crystal, space group, system, experimental value, theory, remark, result
rhombohedral LaYP2 (11-20) surface, R-3m, 10.2 Å thick, -, HSE, doubtful: it includes the strain energy of another functional's geometry, E_surf 1.44 J/m²
tetragonal Ga2BAs3 (100) surface, I-4m2, 9.4 Å thick, -, HISS, -, theoretical lowest direct band-gap energy E_dir 1.452 eV
Ag3Sn, -, "(100)-oriented film, ~9 Å slab cut parallel to the {11-20} planes of the hexagonal parent structure", -, GGA-PBEsol, -, unit-cell parameter a 5.019 Å; cell length b 9.305 Å; ⟨dNN⟩ 2.796 Å; thickness between the outermost atoms 7.990 Å
monoclinic VSn3SSe7, Pm, "isolated sheet, 1 ML", -, rVV10, -, electronic density of states near the Fermi level (within about 0.2 eV) 0.264 states/eV per atom; spin polarisation in the vicinity of the Fermi level 42.29 %; highest spin moment of any atom 0.695 Bohr magnetons
orthorhombic LiO3 (010) surface, Imm2, 5.0 Å thick, -, r²SCAN, -, ⟨dNN⟩ 1.473 Å; slab thickness between the outermost nuclei 4.538 Å; closest atom–atom distance 1.298 Å
trigonal BaPb2S3, P-3m1, -, -, MACE-MPA-0 (machine-learned potential), -, C44 32.89 GPa; Poisson's ratio (Hill) 0.270
monoclinic ZrSSe, P2/m, "isolated sheet, 2 layers thick", -, HSE06+D3, -, theoretical lowest direct band-gap energy E_dir 1.405 eV
monoclinic Ba2BiSbO6 (010) surface, C2/m, 9.0 Å thick, -, BEEF-vdW, -, theoretical bandgap 0.96 eV
trigonal Ti3NiS6, P-31c, "Ti-site Hf (Hf_Ti) (site 2 of 2), site fraction 1/12", -, HSE, -, electronic density of states near the Fermi level (within about 0.4 eV) 0.287 states/eV per atom
tetragonal Y5Bi4S, I4/m, -, -, PET-OMat-S (machine-learned potential), -, volume per atom 29.7 A^3/atom
monoclinic NiC4N2H8O4, C2/m, -, -, vdW-DF2, -, net magnetization 0.11 μB per atom
Ba4Mg3, I4/mmm, "Sr substituting for Ba (4-fold site), 1 in 20", -, r²SCAN, -, unit-cell parameter a 4.254 Å; c-axis length 35.25 Å; average of the 4 shortest interatomic distances from the doping site 3.631 Å; change in average atomic volume -0.761 %
Mg2Cd2S3Te, P3m1, "(11-20) surface, 4.2 Å film", -, PET-OMat-S (machine-learned potential), -, E_surf 0.26 J/m²
monoclinic Y6P5As, C2/m, "neutral interstitial Ar atom (Ar_i), 36-site supercell", -, HSE, -, electronic density of states near the Fermi level (within about 0.4 eV) 0.051 states/eV per atom
tetragonal Ta10MoWCo8, I4/mmm, -, -, GGA-PBEsol, -, electronic density of states near the Fermi level (within about 0.4 eV) 1.124 states/eV per atom; alloy formation enthalpy from the P4/mmm parent compounds Ta5MoCo4 and Ta5WCo4 0.291 meV atom⁻¹
RuRhNi2Cu8, I4/mmm, -, -, HSE, -, electronic density of states near the Fermi level (within about 0.4 eV) 0.363 states/eV per atom; spin polarisation in the vicinity of the Fermi level -26.21 %; highest spin moment of any atom 1.998 Bohr magnetons
WCo3Ni4, I4/mmm, "Pd substituting for Co (next to 4 Co and 8 Ni), 1 in 12", -, r²SCAN, -, unit-cell parameter a 3.504 Å; c-axis length 14.77 Å; average of the 12 shortest interatomic distances from the doping site 2.564 Å; change in average atomic volume 1.294 %
Fe5Si3, P63/mcm, -, "ordered moment = 1.05 μB (D8_8 (Mn5Si3 type), for Fe, 0 K, 4d site)", r²SCAN+rVV10, -, electronic density of states near the Fermi level (within about 0.4 eV) 0.695 states/eV per atom; spin polarisation in the vicinity of the Fermi level -60.45 %; highest spin moment of any atom 2.295 Bohr magnetons
KH3Cu2P2O8F2, C2/m, "neutral O vacancy (site 1 of 3), 36-atom cell", -, HSE, -, net spin magnetisation per cell 2 Bohr magnetons; highest spin moment of any atom 0.801 Bohr magnetons
Fe3Co, P4/nmm, "neutral Fe vacancy (site 2 of 3), 32-atom cell", -, r²SCAN, -, electronic density of states near the Fermi level (within about 0.4 eV) 0.484 states/eV per atom; spin polarisation in the vicinity of the Fermi level -47.35 %; net spin magnetisation per cell 76.81 Bohr magnetons; highest spin moment of any atom 3.005 Bohr magnetons
monoclinic Pt2S2SeTe, P2/m, "neutral vacant Te site (Va_Te), 24-site supercell", -, r²SCAN-L, -, electronic density of states near the Fermi level (within about 0.4 eV) 0.255 states/eV per atom
WPd4, I4/m, "(001) surface, 7.6 Å film", -, PET-OMat-S (machine-learned potential), -, E_surf 2.04 J/m²
NiCu2, P-3m1, -, -, r²SCAN, -, electronic density of states near the Fermi level (within about 0.2 eV) 0.566 states/eV per atom; mean Fermi velocity ⟨vF⟩ 5.005 10⁵ m/s
monoclinic GaAl5N5P, Cm, "neutral vacant Al site (Va_Al) (site 2 of 5), 36-site supercell", -, SOGGA, -, net spin magnetisation per cell 0.999 Bohr magnetons; highest spin moment of any atom 0.204 Bohr magnetons